Computed values

## Cu2HgSiTe3S in Cm
r2SCAN meta-GGA results
volume per atom: 25.7 Å³/atom

## CoPd9Cu2 in P4/mmm, neutral Pd on the Cu site, 48 atoms per supercell
N12 results
remark: not the ground state; doubtful
total spin moment per cell: 12.83 Bohr magnetons

## La2Ir4GeAs3 in P-4m2, Sn substituting for Ge, 1 in 4
DFT (PBEsol) results
energy of substitution: 0.95 eV

## La2RhFeSi4 in Pm
r2SCAN meta-GGA results
electronic density of states near the Fermi level (within about 0.4 eV): 0.408 states/eV per atom

## Nb2Mo2CN3 in P2/m
PET-MAD-S 1.6 (machine-learned potential) results
volume per atom: 10.5 Å³/atom

## ordered Sn0.4Ge0.6S0.4Se0.6 in Cm, neutral missing Sn atom (next to 2 S and 4 Se), 50-atom supercell, referenced to the pure elements
SevenNet-l3i5 (machine-learned potential) results
remark: doubtful: it relaxed to a cell whose proportions differ from the given one's by over 8%
defect formation energy: 0.38 eV

## Sc2Au3Ag in P4mm
DFT (PBEsol) results
electronic density of states near the Fermi level (within about 0.2 eV): 0.365 states/eV per atom
Hill-averaged shear modulus G_H: 54.31 GPa
E_Hill: 142.9 GPa
elastic stiffness constant C11: 161.7 GPa
elastic stiffness constant C12: 118.9 GPa
elastic stiffness constant C13: 92.11 GPa

## V5Al2 in C2/m, (0 0 1) slab, thickness t = 19.9 Å
r²SCAN-L results
workfunction: 3.56 eV

## Mg6In2N in Fm-3m, (111) surface, 10.2 Å film
HSEsol results
remark: doubtful: it includes the strain energy of another functional's geometry
γ_surf: 0.67 J/m²

## wurtzite InN in P63mc, Mn substituting for In, 6.25% Mn
OFR2 results
total spin moment per cell: 3.927 Bohr magnetons
largest local magnetic moment (spin contribution): 3.433 Bohr magnetons

## YSc2S3 in P-3m1, (10-10) slab, thickness t = 9.6 Å
HSE06 hybrid DFT results
calculated energy gap: 0.00 eV

## Ta4TiVO12 in Cm
DFT (PBEsol) results
remark: doubtful
alloy formation enthalpy from the Cm parent compounds Ta2TiO6 and Ta2VO6: -0.139 meV/atom

## TaSn2S4Se2 in P-3m1, neutral Sn self-interstitial, 36 atoms per supercell
MS-B86bl results
electronic density of states near the Fermi level (within about 0.4 eV): 0.259 states/eV per atom

## YZrTiNi9 in R3m
HSE06 hybrid DFT results
electronic density of states near the Fermi level (within about 0.4 eV): 0.634 states/eV per atom
alloy formation enthalpy from the R-3m parent compounds YZr2Ni9 and YTi2Ni9: -1.609 meV/atom

## Ba5Ca in Amm2, (0 1 0) slab, thickness t = 6.4 Å
r2SCAN meta-GGA results
workfunction: 2.38 eV

## 6H-BaFeO3 in P63/mmc, Cd substituting for Fe (site 2 of 2), 1 in 6
r2SCAN meta-GGA results
energy of substitution: 2.70 eV

## Sc5GeS5 in C2/m, (0 1 0) slab, thickness t = 7.8 Å
r²SCAN+D3(BJ)-ATM results
workfunction: 3.65 eV

## WSnS2Se2 in P-6m2
HSE06+D3(BJ) results
electronic density of states near the Fermi level (within about 0.4 eV): 0.175 states/eV per atom

## alpha-NaVO3 in C2/c, F substituting for O (2-fold site), 1 in 24
vdW-DF2 results
remark: doubtful: it includes the strain energy of another functional's geometry
energy of substitution: 0.65 eV

## BaAl2Te4 in P4/nbm, (1 0 0) slab, thickness t = 12.7 Å
HSE06 hybrid DFT results
ionization energy: 6.00 eV

## ordered MoSe1.5Te0.25S0.25 in P1
HSE06+D3(BJ) results
calculated energy gap: 0.00 eV

## CrMn2Pt in P4/mmm, Cu substituting for Mn, 12.5% Cu
r2SCAN meta-GGA results
remark: doubtful
electronic density of states near the Fermi level (within about 0.4 eV): 0.352 states/eV per atom
spin polarization near E_F: -42.40 %
total spin moment per cell: 12.04 Bohr magnetons
largest local magnetic moment (spin contribution): 3.820 Bohr magnetons

## AgInHfS4 in Imma, neutral Ag-on-Hf antisite, 56-atom cell, from the pure elements
DFT (PBEsol) results
remark: doubtful
defect formation energy: 5.94 eV

## Ti3Nb2Ru5 in P4/mmm, (1 1 0) slab, thickness t = 8.7 Å
HSE06 hybrid DFT results
remark: doubtful: it includes the strain energy of another functional's geometry
γ_surf: 2.57 J/m²

## Ca4S3 in R-3m, (11-20) slab, thickness t = 9.9 Å
HSEsol results
remark: doubtful: it includes the strain energy of another functional's geometry
γ_surf: 0.89 J/m²

## TaCoCuAl in P4mm
r2SCAN meta-GGA results
formation energy from the elements: -0.21 eV atom⁻¹

## CdHgSTe in Pm, neutral Hg-on-Cd antisite (next to 2 S and 2 Te), 24-atom cell, from the pure elements
PET-OMat-S (machine-learned potential) results
defect formation energy: 0.79 eV

## CaPd4Ga6 in P-6m2
DFT-LDA results
electronic density of states near the Fermi level (within about 0.4 eV): 0.346 states/eV per atom

## Co5Al3Ga3 in Imm2
OFR2 results
remark: doubtful: it includes the strain energy of another functional's geometry
formation energy from the elements: -0.42 eV atom⁻¹

## U2SbN2 in I4/mmm, (100) surface, 5.7 Å film
DFT (PBEsol) results
electronic density of states near the Fermi level (within about 0.2 eV): 2.215 states/eV per atom
spin polarization near E_F: 89.52 %
largest local magnetic moment (spin contribution): 1.392 Bohr magnetons

## pyrite-type ZnSe2 in Pa-3
DFT (PBEsol) results
formation energy from the elements: -0.34 eV atom⁻¹

## V3Ir5 in Amm2, Ir-site Ag (site 2 of 3), 1 of 20 replaced
r²SCAN+SOC results
electronic density of states near the Fermi level (within about 0.4 eV): 0.781 states/eV per atom